We ran HSE06-D3(BJ)//r2SCAN+rVV10 on an inhibitor layer of acetic acid (bound by AcOH + OH* → C2H3O2* + H2O) on hydroxylated m-ZrO2(-111), bridging OH coverage 4.5 nm⁻² (in-plane cell area 1.33 nm²) (remark: r2SCAN+rVV10 missed its lab check on layers' densities and losses) and found that its reaction energy per added molecule from 0 to 0.8 per nm² is -1.19 eV, its reaction energy per added molecule from 0.8 to 1.5 per nm² is -1.22 eV, its reaction energy per added molecule from 1.5 to 2.3 per nm² is -1.24 eV, its reaction energy per added molecule from 2.3 to 3 per nm² is -0.47 eV, its reaction energy per added molecule from 3 to 3.8 per nm² is -0.80 eV and its reaction energy per added molecule from 3.8 to 4.5 per nm² is -0.20 eV.

We ran LDA on r2SCAN+rVV10 geometries on tetragonal-phase (P4mm) PbTiO3(001) with RuO2-terminated SrRuO3(001) top and bottom contacts shorted together (single-domain PbO-terminated slab, 21 cation layers thick, cubic perovskite SrRuO3 constrained to the slab's in-plane lattice, abrupt contacts) (remark: the same calculation in r2SCAN+rVV10 missed its lab check; carriers spilled into the film in r2SCAN+rVV10, so barriers and fields reflect a pinned band edge, not the interface; includes any change in the interface's bonding) and found that its change in electron Schottky barrier height on polarization reversal (P away from minus toward the electrode) is 1.19 eV.

We ran RPBE on interstitial C at the asymmetric 35.4° grain boundary (1 -4 1)/(-11 -4 5) (Σ27) in fcc Cu (site ranked 22 of 65 from the most stable by a learned potential, 1.23 solute atoms per nm²) (remark: not checked against measurements) and found that its energy of segregation from the most favorable bulk Cu site (negative for exothermic segregation) is -0.47 eV.

When an O atom (neighbours Ga at 1.86 Å (which has 4 O), Ga at 1.91 Å (4 O), Ga at 2.04 Å (4 O); 2.67 Å from the defect) at an O vacancy holding one H (charge 0; as H on metal; the missing O was bonded to 2 In and 1 Ga; nearest metals In at 1.8 Å, Ga at 1.9 Å, In at 2.4 Å, Ga at 3.2 Å and Ga at 3.3 Å) in amorphous In-Ga mixed oxide with a molar In-to-Ga ratio of 1:2 is calculated with r2SCAN (remark: a learned potential made the glass; it may ionize in a larger cell; this form is never the stable one in HSE06), the Ns↑ − Ns↓ in the atom's PAW sphere is 0.006 electrons and the p component of the local spin magnetization in the PAW sphere is 0.033 electrons.

We ran rev-vdW-DF2 on the surface reaction CHCHCO(ads) + O(ads) → CCHCO(ads) + OH(ads) on Ni(111) (remark: not checked against measurements) and found that its reaction energy at infinite separation of the adsorbed species is 0.28 eV.

We ran RPBE-D3//r2SCAN+rVV10 on Ru(EtCp)2 adsorbed on chlorinated monoclinic HfO2(-111), with 2.3 terminal Cl and 6.9 bridging Cl per nm² (undissociated, 0.76 molecules/nm²) (remark: not checked against measurements) and found that its binding energy to the surface (negative if bound) is -0.67 eV.

We ran optB88-vdW//rev-vdW-DF2 on adsorbed CN on Ir(111) (remark: the same calculation in rev-vdW-DF2 missed its lab check) and found that its formation energy relative to CH4(g), NH3(g) and H2(g) is 2.34 eV.

When a Cl atom (in Cl4Ta; bonded to Ta) of the adsorbed product of the step O-H* + TaCl5 → O-TaCl4* + HCl on α-cristobalite SiO2(101) slab with single (Q3) silanols at a coverage of 4.9 nm⁻² (coverage 0.61 × 10¹⁴ cm⁻²) is calculated with HSE06 ΔSCF on r2SCAN+rVV10 geometries (remark: its lab check passed, but had no case like this; the product may have lower forms), the Cl 2p3/2 core-electron binding energy (CEBE) from the adsorbate-free substrate's vacuum level on a scale anchored to one measured line is 205.44 eV.

We ran HSE06 on r2SCAN+rVV10 geometries on a freestanding (001)-oriented tetragonal Hf0.5Zr0.5O2 (P42/nmc) thin film with a thickness of 6 cation layers (indexed using lattice parameters 3.6, 3.6 and 5.2 Å, alternating planes of hafnium and zirconium, uptake of 1 H2O per 26 Å² cell on each face) (remark: not checked against measurements; the film left that phase as it relaxed, and what it became depends on the search; sensitive to the arrangement of H) and found that its absolute electrostatic potential energy difference between the vacuum regions on either side of the slab is 0.20 eV.

We ran r2SCAN on an O atom (bonded to 1 In, 1 Ga and 1 Zn at 1.88 to 2.13 Å) in a-InGaZnO4 cooled at a rate of 270 × 10¹² K/s (quenched sample no. 8, free of defects) (remark: such values missed their lab check; a learned potential made the glass) and found that its C_Q(¹⁷O) is 4.46 MHz and its quadrupolar asymmetry parameter ηQ is 0.64.

We ran r2SCAN + Landauer transport on Ti at the Σ5 (001) twist grain boundary in bcc Mo (substituting for Mo, 1.01 solute atoms per nm²) (remark: this method missed its lab check on pure metals' clean boundaries; the solute hardly binds there; the solute's site lies off the boundary plane; may not be converged) and found that its solute contribution to the specific grain boundary resistance is 0.010 fΩ m², its RA is 1.13 fΩ m², its average electron reflection coefficient is 58.2 % and its Landauer G/A is 0.5168 ×10¹⁵ S/m².

When O at an interstitial site adjacent to O at an interstitial site in 4H-SiC (4H polytype, charge +1, spin 1/2, about Cs symmetry, nucleus: Si with 1 O at 1.71 Å and 3 C at 1.84 to 1.86 Å, 2.53 Å from the atom with the most spin) is calculated with DD-PBE0 on HSE06 geometries (remark: this charge is never the stable one; the isotropic part lacks core polarization), the ²⁹Si isotropic hf coupling (Axx + Ayy + Azz)/3 is -31.5 MHz and the ²⁹Si anisotropic hyperfine parameter b (with A∥ = a + 2b) is -0.90 MHz.

When the gas-phase dissociative ionization e⁻ + AlH2(OH) → AlH2⁺ + OH + 2 e⁻ is calculated with ωB97M-V//ωB97X-D3(BJ) (remark: not checked against measurements), the thermodynamic threshold (T = 0 K) is 12.55 eV.

When the reaction MoOI2* → MoOI* + I* on Si-terminated hexagonal MoSi2(10-11) is calculated with harmonic transition-state theory on r2SCAN+rVV10//rev-vdW-DF2 (remark: the same calculation in rev-vdW-DF2 missed its lab check on barriers; the barrier may be too low, as DFT didn't follow the whole path), the log10 of the forward rate coefficient in s⁻¹ at 200 °C is 5.6, the log10 of the forward rate coefficient in s⁻¹ at 300 °C is 6.7 and the log10 of the forward rate coefficient in s⁻¹ at 400 °C is 7.5.

When methoxo(methyl)bis(methylcyclopentadienyl)hafnium adsorbed on a full inhibitor layer of trimethoxy(propyl)silane (bound by Si(nPr)(OMe)3 → SiC5H13O2* + CH2O* + ½ H2; 2.0 per nm²), less one molecule per cell, on pristine W(110) (in-plane cell area 1.48 nm²) is calculated with transition-state theory on r2SCAN+rVV10 (remark: not checked against measurements; the reference layer relaxed to a lower form; with estimated vibrations), the Arrhenius activation energy of molecular desorption at 250 °C is 2.08 eV, the log10 of the prefactor of molecular desorption in s⁻¹ at 250 °C is 22.1, the log10(k_des/s⁻¹) for molecular desorption at 150 °C is -2.7, the log10(k_des/s⁻¹) for molecular desorption at 250 °C is 2.0 and the log10(k_des/s⁻¹) for molecular desorption at 350 °C is 5.2.

When the reaction Si-O + H2 → Si-H + H-O of one molecule with one Si-O bond in amorphous Si-O-C network in which 9% of the atoms are C and none are H (model stoichiometry Si42C10O64) (at the bond giving the lowest saddle point located) is calculated with PBE0-D3(BJ) on r2SCAN+rVV10 geometries (remark: barely checked against measurements; the glass is a bond-switching model; probably about 0.2 eV too low, to judge by coupled cluster on molecules), the reaction barrier measured from the molecule's most stable state beside the bond is 1.53 eV.

We ran r2SCAN+rVV10 on 4-layer MoS2 with AbA CaC AcA CaC stacking (site letters run upward through the stack, cations lowercase and anions uppercase) and found that its interlayer distance between the facing atomic planes of layers 1 and 2 from the bottom is 3.098 Å, its interlayer distance between the facing atomic planes of layers 2 and 3 from the bottom is 3.110 Å and its interlayer distance between the facing atomic planes of layers 3 and 4 from the bottom is 3.117 Å.

When trifluoroacetylacetone (enol) adsorbed on hydroxylated anatase TiO2(001), with 4.7 terminal OH per nm² (coverage 0.78 per nm², intact) is calculated with r2SCAN+rVV10 (remark: not checked against measurements; the real surface's reconstruction is left out), the binding energy to the surface (negative if bound) is -0.91 eV.

We ran r2SCAN with HSE06 band edges on Ni at an interstitial site in sapphire (Al2O3) (optimal growth conditions for doping, Ni at 0 eV on a chemical-potential scale where the pure element is 0) (remark: a lower state may be missing; an unsure finite-size correction; not checked against measurements) and found that its E_f(q = +4, EF = E_VBM) is -4.34 eV and its E_f(q = +3, EF = E_VBM) is -3.85 eV.

We ran r2SCAN-D4//ωB97X-D3(BJ) on the vapor-phase elimination of atomic H from HfH2F to give HfHF (remark: not checked against measurements; a structure keeps a stray imaginary mode) and found that its bond dissociation energy D_0 is 3.25 eV.

When an isolated neutral F–V atom pair (energies in the center-of-mass system, collision at zero impact parameter, lowest state found) is calculated with scalar-relativistic CCSD(T) (remark: not checked against measurements), the r_min(E = 1000 eV) is 0.3832 Å.

When O interstitial in amorphous Ga-Zn-O (Ga:Zn = 1:5) (site optimized at q = 0 to a peroxide unit, with Zn neighbors 1.93 and 2.08 Å from one O and 1.94 and 1.98 Å from the other) is calculated with HISS (remark: a learned potential made the glass; not checked against measurements, and a related check on crystals missed; one site in one model; includes a lasting rearrangement of the glass), the (2-/0) CTL below the CBM is 1.62 eV and the (2-/0) CTL above the VBM is 1.77 eV.

When a Si dangling bond (backed by two Si and one O) with added H near the interface of Al2O3 on Si(001) (0.6 Å into the Si from interface 2, the lower (001) face of Si against Al2O3) is calculated with r2SCAN (remark: one site in one model; a lower structure may be missing; the same calculation in HSE06 missed its lab check), the passivation energy relative to H2 molecules (negative if exothermic) with the Fermi level at Si midgap is -1.09 eV.

We ran r2SCAN on wurtzite GaN with In on 16.7% of the cation sites ((0001) film at -1% biaxial strain, one quasi-random Ga40In8N48 cell, single domain) (remark: not checked against measurements) and found that its elastic stiffness constant C11 is 344 GPa, its elastic stiffness constant C12 is 142 GPa, its elastic stiffness constant C13 is 101 GPa, its elastic stiffness constant C33 is 378 GPa and its elastic stiffness constant C44 is 85 GPa.

We ran HSE06 on an As dangling bond, one As, one Ga and one In backbond, near the Al2O3/In0.5Ga0.5As(001) interface with As-terminated In0.5Ga0.5As (1.4 Å into the In0.5Ga0.5As from interface 2, the lower As-terminated (001) face of In0.5Ga0.5As against Al2O3, total charge -1, reaction: As-H + H in a bond of the channel → bare As + H2) (remark: one path at one site in one model; the bonds that change differ from those named; not checked against measurements) and found that its Ea,fwd is 1.36 eV, its reverse reaction barrier is 1.27 eV and its energy difference between final and initial states, E_f − Ei is 0.09 eV.

When EtSH adsorbed on TiN(111), with a full layer of O in the places of the next N, and H on one O in three (coverage 1.08 per nm², intact) is calculated with rev-vdW-DF2 (remark: not checked against measurements; an idealized termination), the binding energy to the surface (negative if bound) is -0.64 eV.

We ran PBEsol on La/P co-substituted Pca2₁ Hf0.5Zr0.5O2 (La on 6.25% of cation sites, P on 6.25% of cation sites) (fully relaxed (zero stress), one Hf14Zr14La2P2O64 SQS realization, single ferroelectric domain, Voigt axes 1 ∥ long lattice vector and 3 ∥ P counted from fluorite) (remark: not checked against measurements; the polar phase is strongly distorted; a more distorted form of the stress-free polar phase is lower; functionals disagree widely) and found that its d33,f with in-plane substrate clamping, along c is -6.38 pm/V.

When the gas-phase reaction GaH2(OMe) → GaH2 + OMe is calculated with r2SCAN-D4//PBE0-D3(BJ) (remark: not checked against measurements), the BDE at 298 K is 370.7 kJ mol⁻¹.

When the decomposition of chemisorbed or physisorbed CH3C(O)CHC(CH2)O to surface-bound CH3C(O)CHCCH2 and O on Al/Ir-terminated IrAl(110) is calculated with rev-vdW-DF2 (remark: this method missed its lab check), the activation barrier relative to the adsorbed reactant is 1.01 eV.

We ran rev-vdW-DF2 on r2SCAN+rVV10 geometries on one NH3 molecule in amorphous SiOCN with 11% H (modelled as Si40O40N18C10H14) (at one cell's lowest site, centred 2.25 Å from the nearest atom of the undisturbed glass, closest contact H to O 2.10 Å) (remark: not checked against measurements; the glass is a bond-switching model) and found that its E(host + dissolved gas) − E(host) − E(free gas) is -0.64 eV.

We ran r2SCAN on an O vacancy near the interface of HfO2/SiO2 on Si(001) (0.3 Å into the Si from interface 1, the upper (001) face of Si against SiO2, total charge +1, reaction: Si-H-Si → Si-Si + H on a nearby anion) (remark: one path at one site in one model; the products have a lower arrangement; only H's modes are counted; not checked against measurements) and found that its zero-point energy contribution to the forward reaction barrier for hydrogen (¹H) is -0.039 eV, its ΔZPE of the forward barrier for D is -0.028 eV, its ZPE(transition state) − ZPE(final state) for hydrogen is -0.162 eV, its ZPE(transition state) − ZPE(final state) for deuterium is -0.115 eV, its reaction ZPE change, products minus reactants, with ¹H is 0.123 eV and its zero-point vibrational energy (ZPVE) correction to the energy of reaction, deuterium case is 0.087 eV.

When intact adsorbed RuO4 on Ru(0001) with 1 ML of H in fcc sites (coverage 0.99 × 10¹⁴ cm⁻²) is calculated with r2SCAN on r2SCAN+rVV10 geometries (remark: at best metastable, as a reacted form is lower), the work function after adsorption is 5.90 eV.